Simulation summary

Co adatom on a free-standing 1T-HfSe2 monolayer with a nearest-neighbour Se divacancy across the layer, one vacancy in the top and one in the bottom face, adsorbed state, 46-atom supercell of the sheet | r²SCAN+rVV10 (remark: the spin state depends on the k-mesh) | HOMO energy relative to the vacuum level on the atom's side -4.98 eV | lowest unoccupied level relative to vacuum on the atom side -4.83 eV
Y adatom on a free-standing 1H-MoTe2 monolayer with a V_Te2 column vacancy (top and bottom Te of the same column missing), adsorbed state, 61-atom supercell of the sheet | HSE06+rVV10 on r²SCAN+rVV10 geometries | HOMO energy relative to the vacuum level on the atom's side -4.82 eV | lowest unoccupied level relative to vacuum on the atom side -3.64 eV
Mg adatom on a free-standing 1T-HfSe2 monolayer containing a single top-layer Se vacancy, where the adatom comes to rest from above, 2D periodic sheet model with 47 atoms | r²SCAN+rVV10 (remark: the spin state depends on the k-mesh) | HOMO energy relative to the vacuum level on the atom's side -4.66 eV | lowest unoccupied level relative to vacuum on the atom side -4.59 eV
one Na atom on free-standing monolayer h-BN with a single B vacancy, at 2% biaxial tension, where it lands, in a periodic sheet of 71 atoms | HSE06+rVV10 on r²SCAN+rVV10 geometries | HOMO energy relative to the vacuum level on the atom's side -5.78 eV | lowest unoccupied level relative to vacuum on the atom side -3.41 eV
isolated Pd atom on free-standing monolayer h-BN with a 55-77 Stone-Wales defect, where the adatom comes to rest from above, 2D periodic sheet model with 72 atoms | HSE06+rVV10 on r²SCAN+rVV10 geometries (remark: the atom heals the defect) | HOMO energy relative to the vacuum level on the atom's side -5.41 eV | lowest unoccupied level relative to vacuum on the atom side -2.30 eV
one Ag atom on free-standing monolayer h-BN with a 21.8° tilt boundary of pentagons and heptagons, with B-B bonds, where it lands from above, in a periodic sheet of 96 atoms | HSE06+rVV10 on r²SCAN+rVV10 geometries (remark: the cell has a second, opposite boundary) | HOMO energy relative to the vacuum level on the atom's side -4.42 eV | lowest unoccupied level relative to vacuum on the atom side -3.16 eV
one In atom on a free-standing GaS monolayer missing one S atom from its upper face, where the adatom comes to rest from above, 2D periodic sheet model with 63 atoms | HSE06+rVV10 on r²SCAN+rVV10 geometries | HOMO energy relative to the vacuum level on the atom's side -5.06 eV | lowest unoccupied level relative to vacuum on the atom side -4.09 eV
isolated Cs atom on free-standing monolayer h-BN with a tetravacancy (one N and its 3 neighbours removed) whose 6 rim sites are occupied by O, adsorbed state, 68-atom supercell of the sheet | r²SCAN+rVV10 | HOMO energy relative to the vacuum level on the atom's side -2.14 eV | lowest unoccupied level relative to vacuum on the atom side -1.71 eV
one Hf atom on unsupported monolayer h-BN with a four-atom pore (one B and its three neighbours missing), adsorbed state, 68-atom supercell of the sheet | r²SCAN+rVV10 | HOMO energy relative to the vacuum level on the atom's side -3.81 eV | lowest unoccupied level relative to vacuum on the atom side -2.71 eV
one Ir atom on free-standing monolayer 1H-MoS2 with two neighbouring empty S columns, where it lands, in a periodic sheet of 77 atoms | HSE06+rVV10 on r²SCAN+rVV10 geometries | HOMO energy relative to the vacuum level on the atom's side -5.91 eV | lowest unoccupied level relative to vacuum on the atom side -4.94 eV
one Ru atom on free-standing monolayer 1T-PtS2 with two S vacancies, one in each face and as close as they can be, where it lands, in a periodic sheet of 46 atoms | HSE06+rVV10 on r²SCAN+rVV10 geometries | HOMO energy relative to the vacuum level on the atom's side -6.13 eV | lowest unoccupied level relative to vacuum on the atom side -4.69 eV
one Pb atom on free-standing monolayer 1H-MoSe2 with a vacancy of one Mo and all its six Se neighbours, where it lands, in a periodic sheet of 74 atoms | HSE06+rVV10 on r²SCAN+rVV10 geometries | HOMO energy relative to the vacuum level on the atom's side -5.74 eV | lowest unoccupied level relative to vacuum on the atom side -4.91 eV
one Mo atom on free-standing monolayer 1H-MoS2 with a vacancy of one Mo and three of its S neighbours (cut from the upper face), where the adatom comes to rest from above, 2D periodic sheet model with 77 atoms | HSE06+rVV10 on r²SCAN+rVV10 geometries | HOMO energy relative to the vacuum level on the atom's side -6.10 eV | lowest unoccupied level relative to vacuum on the atom side -5.00 eV
single Sc atom on freestanding monolayer h-BN with one B vacancy, adsorbed state, 71-atom supercell of the sheet | r²SCAN+rVV10 | HOMO energy relative to the vacuum level on the atom's side -5.19 eV | lowest unoccupied level relative to vacuum on the atom side -1.66 eV
one Na atom on defect-free freestanding single-layer 1T-HfS2, adsorbed state, 48-atom supercell of the sheet | r²SCAN+rVV10 (remark: the spin state depends on the k-mesh) | HOMO energy relative to the vacuum level on the atom's side -4.30 eV | lowest unoccupied level relative to vacuum on the atom side -4.23 eV
single Pb atom on a freestanding h-BN sheet, one layer thick, with a divacancy, adsorbed state, 70-atom supercell of the sheet | HSE06+rVV10 on r²SCAN+rVV10 geometries | HOMO energy relative to the vacuum level on the atom's side -6.09 eV | lowest unoccupied level relative to vacuum on the atom side -2.28 eV
isolated W atom on free-standing monolayer h-BN with a four-atom hole (one N and its 3 neighbours) passivated by one H on each of its 6 rim atoms, adsorbed state, 74-atom supercell of the sheet | r²SCAN+rVV10 | HOMO energy relative to the vacuum level on the atom's side -4.42 eV | lowest unoccupied level relative to vacuum on the atom side -2.32 eV
one Pd atom on an ideal, vacancy-free InSe ML membrane (freestanding), adsorbed state, 64-atom supercell of the sheet | r²SCAN+rVV10 | HOMO energy relative to the vacuum level on the atom's side -6.05 eV | lowest unoccupied level relative to vacuum on the atom side -4.27 eV
one Ni atom on a free-standing InSe monolayer missing one Se atom from its upper face, where the adatom comes to rest from above, 2D periodic sheet model with 63 atoms | r²SCAN+rVV10 | HOMO energy relative to the vacuum level on the atom's side -5.81 eV | lowest unoccupied level relative to vacuum on the atom side -4.38 eV
h-BN monolayer, free-standing, with a 21.8° tilt grain boundary of 5- and 7-membered rings with like-atom N-N bonds, and one Al atom, where the adatom comes to rest from above, 2D periodic sheet model with 96 atoms | r²SCAN+rVV10 (remark: the cell has a second, opposite boundary) | HOMO energy relative to the vacuum level on the atom's side -3.07 eV | lowest unoccupied level relative to vacuum on the atom side -2.23 eV
one V atom on an ideal, vacancy-free GaS ML membrane (freestanding), adsorbed state, 64-atom supercell of the sheet | HSE06+rVV10 on r²SCAN+rVV10 geometries | HOMO energy relative to the vacuum level on the atom's side -4.81 eV | lowest unoccupied level relative to vacuum on the atom side -3.79 eV
one Na atom on defect-free freestanding single-layer 1T-PtSe2, adsorbed state, 48-atom supercell of the sheet | HSE06+rVV10 on r²SCAN+rVV10 geometries (remark: the spin state depends on the k-mesh) | HOMO energy relative to the vacuum level on the atom's side -4.07 eV | lowest unoccupied level relative to vacuum on the atom side -3.47 eV
free-standing defect-free h-BN monolayer with one Mo adatom, at 4% biaxial tensile strain, adsorbed state, 72-atom supercell of the sheet | HSE06+rVV10 on r²SCAN+rVV10 geometries | HOMO energy relative to the vacuum level on the atom's side -4.41 eV | lowest unoccupied level relative to vacuum on the atom side -1.80 eV
one Sn atom on free-standing monolayer 1H-WS2 with two S vacancies, one in each face and as close as they can be, where it lands, in a periodic sheet of 79 atoms | r²SCAN+rVV10 | HOMO energy relative to the vacuum level on the atom's side -5.24 eV | lowest unoccupied level relative to vacuum on the atom side -4.67 eV